DFT results

- RbYTe2 (No. 194): MACE-MPA-0 (machine-learned potential) lowest zone-center optical phonon frequency (negative if imaginary) 24.96 cm-1